BEEF-vdW gives Ag₂Cu₅ (I4/mmm) (started as Immm) (remark: doubtful: it includes the strain energy of another functional's geometry) an energy relative to the I4/mmm structure of 0.64 meV/atom. RPA@r²SCAN predicts that NaCl-type SnTe has an energy relative to the I4/mmm structure of -64.64 meV/atom.